First-principles data

| Formula | Symmetry | System | Functional | Result |
|---|---|---|---|---|
| InGaZnO4 | R3m | -1% biaxial strain in the (0001) plane | PET-MAD-S 1.6 (machine-learned potential) | strain energy per atom 2.146 meV per atom; half-trace of the in-plane stress tensor (compression negative) -2.991 GPa |
| HfZrPdPtSi2 | Pmc21 | -0.8% biaxial strain in the (010) plane | DFT-PBEsol | strain energy per atom 2.316 meV per atom; half-trace of the in-plane stress tensor (compression negative) -2.903 GPa |
| Föppl-structure LiO | - | -1.5% biaxial strain in the (0001) plane | DFT-PBEsol | strain energy per atom 3.242 meV per atom; half-trace of the in-plane stress tensor (compression negative) -3.694 GPa |
| K2TaNbO6 | Pm | +1.5% uniaxial strain along [001] | DFT-PBEsol | strain energy per atom 1.127 meV per atom; uniaxial stress σ (positive in tension) 1.998 GPa |
| ordered Ga0.75Al0.25P | P3m1 | -1% uniaxial strain along [0001] | GFN1-xTB (tight binding) | strain energy per atom 0.938 meV per atom; uniaxial stress σ (positive in tension) -1.352 GPa |
| ordered Sc0.6In0.4N | I4/mmm | +1.5% biaxial strain in the (110) plane | DFT-PBEsol | strain energy per atom 5.696 meV per atom; half-trace of the in-plane stress tensor (compression negative) 5.194 GPa |
| ordered Sn0.75Ge0.25O2 | Immm | +0.75% uniaxial strain along [010] | PET-MAD-S 1.6 (machine-learned potential) | strain energy per atom 0.701 meV per atom; uniaxial stress σ (positive in tension) 2.554 GPa |
| Sn6S5Se | Amm2 | -2% biaxial strain in the (001) plane | DFT (LDA) | strain energy per atom 8.742 meV per atom; half-trace of the in-plane stress tensor (compression negative) -3.054 GPa |
| W2MoSi6 | C222 | +3% biaxial strain in the (001) plane, other dimensions held | DFT-PBEsol | strain energy per atom 35.65 meV per atom; half-trace of the in-plane stress tensor (compression negative) 13.33 GPa |
| ordered Sn0.5Ge2.5N4 | F-43m | +1.6% uniaxial strain along [001], other dimensions held | DFT-PBE | strain energy per atom 2.262 meV per atom; uniaxial stress σ (positive in tension) 4.779 GPa |
| HgIn2As2Br2 | C2 | +3.38% shear strain between [001] and [010] | DFT-PBE | strain energy per atom 0.971 meV per atom; τ 0.265 GPa |
| CdZnO2 | P3m1 | -1% biaxial strain in the (0001) plane | DFT-PBEsol | strain energy per atom 1.377 meV per atom; half-trace of the in-plane stress tensor (compression negative) -1.443 GPa |